First-principles data

formula, space group, method, E_form [eV per atom]
LaTaO2Te2, No. 166, SevenNet-l3i5 (machine-learned potential), -1.49